| compound | symmetry | case | functional | remark | result |
|---|---|---|---|---|---|
| elemental silicon | - | carbon–nitrogen defect pair (CSi–NSi), net spin 1 μB at charge 0 and 0 μB at charge -1 | r2SCAN | such energies were too low in their lab check | vertical emission energy for radiative electron capture at charge state 0 0.33 eV; Franck-Condon photoionization energy for electron release from charge -1 0.49 eV; E_em for hole capture at q = -1 (vertical, if radiative) 0.28 eV; vertical photoionization energy for hole emission from charge state 0 0.45 eV |
| zinc-blende GaAs | F-43m | Ta on Ga's site, net spin 1 μB at charge +1 and 2 μB at charge 0 | HSE06 | such energies were too low in their lab check | vertical emission energy for radiative electron capture at charge state +1 0.70 eV; Franck-Condon photoionization energy for electron release from charge 0 0.88 eV; E_em for hole capture at q = 0 (vertical, if radiative) 0.47 eV; vertical photoionization energy for hole emission from charge state +1 0.65 eV |
| sinoite (disilicon dinitride oxide) | - | antimony dopant on a silicon site (SbSi), net spin 0 μB at charge +1 and 1 μB at charge 0 | HISS | such values missed their lab check | vertical emission energy for radiative electron capture at charge state +1 1.68 eV; Franck-Condon photoionization energy for electron release from charge 0 5.57 eV; E_em for hole capture at q = 0 (vertical, if radiative) 1.86 eV; vertical photoionization energy for hole emission from charge state +1 5.75 eV |
| anatase (titanium(IV) oxide) | - | titanium vacancy defect (VTi), net spin 2 μB at charge 0 and 1 μB at charge -1, in a metastable form at charge 0 | HSE06 | one charge is never the lowest (negative U); such energies were too low in their lab check | vertical emission energy for radiative electron capture at charge state 0 0.40 eV |
| wurtzite ZnO | P63mc | Cr on Zn's site, net spin 2 μB at charge +2 and 3 μB at charge +1 | DD-r2SCAN | such values missed their lab check | vertical emission energy for radiative electron capture at charge state +2 0.31 eV; Franck-Condon photoionization energy for electron release from charge +1 3.00 eV; E_em for hole capture at q = +1 (vertical, if radiative) 0.35 eV; vertical photoionization energy for hole emission from charge state +2 3.04 eV |
| monoclinic HfO2 | P21/c | N on O's site next to a vacancy of O, on the O site with 4 Hf neighbours at a mean 2.20 Å and the O site with 4 Hf neighbours at a mean 2.20 Å, net spin 0 μB at charge -1 and 1 μB at charge -2, in a metastable form at charge -2 | HSE06 | the pair isn't bound at some charges; the host also self-traps holes; such energies were too low in their lab check | E_em for hole capture at q = -2 (vertical, if radiative) 4.88 eV |
| bixbyite indium sesquioxide | - | tellurium dopant on an oxygen site (TeO), net spin 1 μB at charge +3 and 0 μB at charge +2, in a metastable form at charge +3 | HSE06 | it has rearranged away from the named sites; one charge is never the lowest (negative U); such energies were too low in their lab check | vertical emission energy for radiative electron capture at charge state +3 0.78 eV |
| alpha-quartz SiO2 | P3221 | C on O's site next to F on O's site, net spin 0 μB at charge +3 and 1 μB at charge +2 | DD-r2SCAN | one charge is never the lowest (negative U); the pair isn't bound at some charges; an unsure charge correction; such values missed their lab check | vertical emission energy for radiative electron capture at charge state +3 6.20 eV; Franck-Condon photoionization energy for electron release from charge +2 9.62 eV; E_em for hole capture at q = +2 (vertical, if radiative) 0.96 eV; vertical photoionization energy for hole emission from charge state +3 4.38 eV |
| rutile GeO2 | P42/mnm | Os on Ge's site, net spin 3 μB at charge +1 and 2 μB at charge 0 | HSE06 | the spin is unsure; such energies were too low in their lab check | vertical emission energy for radiative electron capture at charge state +1 1.37 eV; Franck-Condon photoionization energy for electron release from charge 0 2.80 eV; E_em for hole capture at q = 0 (vertical, if radiative) 0.97 eV; vertical photoionization energy for hole emission from charge state +1 2.40 eV |
| beta-trisilicon tetranitride | P6_3/m | boron–carbon defect pair (BSi–CN), on the N site with 3 Si neighbours at a mean 1.73 Å, net spin 1 μB at charge +1 and 0 μB at charge 0 | HISS | such values missed their lab check | vertical emission energy for radiative electron capture at charge state +1 3.22 eV; vertical photoionization energy for hole emission from charge state +1 3.40 eV |
| zinc-blende InP | F-43m | Cu on In's site, net spin 2 μB at charge 0 and 1 μB at charge -1 | DD-r2SCAN | such values missed their lab check | vertical emission energy for radiative electron capture at charge state 0 1.05 eV; Franck-Condon photoionization energy for electron release from charge -1 1.23 eV; E_em for hole capture at q = -1 (vertical, if radiative) 0.25 eV; vertical photoionization energy for hole emission from charge state 0 0.43 eV |
| germanium | - | gallium–indium defect pair (GaGe–InGe), net spin 0 μB at charge 0 and 1 μB at charge -1 | HSE06 | the pair isn't bound at some charges; such energies were too low in their lab check | vertical emission energy for radiative electron capture at charge state 0 0.48 eV; vertical photoionization energy for hole emission from charge state 0 0.31 eV |
| 4H-carborundum | P6_3mc | chlorine–carbon defect pair (Cl(C)–C(i)), on the hexagonal site of C, net spin 0 μB at charge +1 and 1 μB at charge 0, in a metastable form at charge +1 | r2SCAN | it has rearranged away from the named sites; such energies were too low in their lab check | vertical emission energy for radiative electron capture at charge state +1 0.31 eV; Franck-Condon photoionization energy for electron release from charge 0 1.25 eV; E_em for hole capture at q = 0 (vertical, if radiative) 1.36 eV; vertical photoionization energy for hole emission from charge state +1 2.29 eV |
| alpha-aluminium oxide | R-3c | carbon dopant on an aluminum site (CAl), net spin 0 μB at charge +1 and 1 μB at charge 0 | r2SCAN | such energies were too low in their lab check | vertical emission energy for radiative electron capture at charge state +1 1.52 eV; Franck-Condon photoionization energy for electron release from charge 0 5.41 eV; E_em for hole capture at q = 0 (vertical, if radiative) 1.74 eV; vertical photoionization energy for hole emission from charge state +1 5.63 eV |
| InGaZnO4 | P2/m | Mg on Zn's site next to N on O's site, with its cations ordered, on the O site with 2 Ga + 2 Zn neighbours at a mean 1.99 Å, net spin 1 μB at charge +2 and 0 μB at charge +1, in a metastable form at charge +1 | HISS | one charge is never the lowest (negative U); the pair isn't bound at some charges; such values missed their lab check | vertical emission energy for radiative electron capture at charge state +2 0.54 eV; Franck-Condon photoionization energy for electron release from charge +1 3.39 eV; E_em for hole capture at q = +1 (vertical, if radiative) 0.65 eV; vertical photoionization energy for hole emission from charge state +2 3.51 eV |
| gallium mononitride | - | iron interstitial defect (Fe(i)), net spin 5 μB at charge +3 and 4 μB at charge +2 | DD-r2SCAN | such values missed their lab check | vertical emission energy for radiative electron capture at charge state +3 2.70 eV; vertical photoionization energy for hole emission from charge state +3 0.99 eV |